Calculated properties

## CH2NH2* → CH2NH* + H* on Mo(110)
harmonic transition-state theory on r2SCAN+rVV10//rev-vdW-DF2 results
remark: the same calculation in rev-vdW-DF2 missed its lab check on barriers
log10 of the forward rate constant in s⁻¹ at 200 °C: 4.7
log10 of the forward rate constant in s⁻¹ at 300 °C: 6.1
log10 of the forward rate constant in s⁻¹ at 400 °C: 7.1
log10 of the reverse rate constant in s⁻¹ at 300 °C, per site at unit coverages: -3.3

## the reaction Mo(HF)(NH)F* → Mo(NH)F* + HF* on Mo/N-terminated β-Mo2N(001)
harmonic transition-state theory on r2SCAN+rVV10//rev-vdW-DF2 results
remark: the same calculation in rev-vdW-DF2 missed its lab check on barriers
log10 of the forward rate constant in s⁻¹ at 200 °C: 9.6
log10 of the forward rate constant in s⁻¹ at 300 °C: 10.3
log10 of the forward rate constant in s⁻¹ at 400 °C: 10.7
log10 of the reverse rate constant in s⁻¹ at 300 °C, per site at unit coverages: 9.6

## decomposition of adsorbed CH3CHC to adsorbed CH2CHC and adsorbed H on the silicon-terminated (10-11) face of hexagonal MoSi2
harmonic transition-state theory on RPBE//rev-vdW-DF2 results
remark: the surface itself rearranges
log10 of the forward rate constant in s⁻¹ at 200 °C: -2.3
log10 of the forward rate constant in s⁻¹ at 300 °C: 0.3
log10 of the forward rate constant in s⁻¹ at 400 °C: 2.2
log10 of the reverse rate constant in s⁻¹ at 300 °C, per site at unit coverages: 3.0

## reaction Al(Cp)* → Al* + (Cp)* on Al/Sc-terminated Al3Sc(111)
harmonic transition-state theory on rev-vdW-DF2 results
remark: this method missed its lab check on barriers
log10 of the forward rate constant in s⁻¹ at 200 °C: 8.3
log10 of the forward rate constant in s⁻¹ at 300 °C: 8.9
log10 of the forward rate constant in s⁻¹ at 400 °C: 9.3
log10 of the reverse rate constant in s⁻¹ at 300 °C, per site at unit coverages: 4.2
base-10 logarithm of the reactive sticking coefficient at 300 °C: 0.0

## SiCl_ads → Cl_ads + Si_ads step on the Si-terminated NiSi2(111) surface
harmonic transition-state theory on r2SCAN+rVV10//rev-vdW-DF2 results
remark: the same calculation in rev-vdW-DF2 missed its lab check on barriers; the barrier may be too low, as DFT didn't follow the whole path
log10 of the forward rate constant in s⁻¹ at 200 °C: 8.5
log10 of the forward rate constant in s⁻¹ at 300 °C: 9.2
log10 of the forward rate constant in s⁻¹ at 400 °C: 9.7
log10 of the reverse rate constant in s⁻¹ at 300 °C, per site at unit coverages: 4.5

## reaction Si2H6* → SiH3SiH2* + H* on Si-terminated CoSi2(111) precovered with 3.6 CO per nm², lateral cell area: 1.12 nm²
harmonic transition-state theory on RPBE//rev-vdW-DF2 results
remark: the reactant is unbound in this method, so this means little
log10 of the forward rate constant in s⁻¹ at 200 °C: 2.9
log10 of the forward rate constant in s⁻¹ at 300 °C: 4.4
log10 of the forward rate constant in s⁻¹ at 400 °C: 5.5

## surface decomposition of SiClF* to SiCl* + F* on the Si termination of Mo3Si(110)
harmonic transition-state theory on r2SCAN+rVV10//rev-vdW-DF2 results
remark: the same calculation in rev-vdW-DF2 missed its lab check on barriers
log10 of the forward rate constant in s⁻¹ at 200 °C: 5.2
log10 of the forward rate constant in s⁻¹ at 300 °C: 6.5
log10 of the forward rate constant in s⁻¹ at 400 °C: 7.5
log10 of the reverse rate constant in s⁻¹ at 300 °C, per site at unit coverages: 7.1

## surface reaction CH2C_ads → CH2_ads + C_ads over Rh(211)
harmonic transition-state theory on rev-vdW-DF2 results
remark: this method missed its lab check on barriers
log10 of the forward rate constant in s⁻¹ at 200 °C: 0.0
log10 of the forward rate constant in s⁻¹ at 300 °C: 2.3
log10 of the forward rate constant in s⁻¹ at 400 °C: 3.9
log10 of the reverse rate constant in s⁻¹ at 300 °C, per site at unit coverages: 1.8